{"compound": "Ti3MnPd2Al3", "space_group": "P-62m", "method": "DFT-r2SCAN", "site-projected magnetic moment of Ti [μB]": 0.21, "site-projected magnetic moment of Mn [μB]": -0.35, "site-projected magnetic moment of Pd [μB]": 0.04}
{"compound": "monoclinic La5O10Se2Cl3", "space_group": "C2/m, monoclinic", "method": "DFT-r2SCAN", "heat of formation [eV per atom]": -2.84}